Simulation summary

Within r²SCAN, a near-interface interstitial O atom in the SiO2-on-GaN(1-100) stack (5.4 Å into the GaN from interface 1, bonded to 4 Ga at charge +2, bonded to 1 Ga + 1 N at charge 0) (remark: one site in one model; includes a wider rearrangement of the stack; the defect moves or rebonds away from this site; the same calculation in HSE06 missed its lab check) is found to have a +2/+1 CTL relative to the GaN VBM of 0.70 eV and a +1/0 CTL relative to the GaN VBM of 0.89 eV.
an N vacancy with added H near the interface of pseudomorphic Al0.25Ga0.75N on GaN(0001) (1.6 Å into the Al0.25Ga0.75N from interface 2, the N face, (000-1), of GaN against Al0.25Ga0.75N) was studied in TASK (remark: one site in one model; a metastable level in HSE06; the passivant doesn't stay bonded at the defect; the same calculation in HSE06 missed its lab check), where its +2/+1 CTL relative to the GaN VBM equals 2.10 eV.
an As-for-Si substitution at a Si dangling bond with three N back-bonds near the interface of Si3N4 on polar GaN surfaces (1.0 Å into amorphous Si3N4 from interface 2 (N face, (000-1), of GaN)) was studied in HISS (remark: one site in one model; a metastable level in HSE06; includes a wider rearrangement of the stack; the same calculation in HSE06 missed its lab check), where its -1/-2 CTL relative to the GaN VBM equals 3.79 eV.
Within TASK, a near-interface interstitial O atom in the Al2O3-on-GaN(0001) stack (3.8 Å into the amorphous Al2O3 from interface 1, the Ga face, (0001), of GaN against Al2O3, bonded to 2 Al + 1 Ga at charge 0, bonded to 2 Al + 1 Ga at charge -2) (remark: one site in one model; a metastable level in HSE06; the defect moves or rebonds away from this site; the same calculation in HSE06 missed its lab check) is found to have a 0/-1 CTL relative to the GaN VBM of 0.54 eV.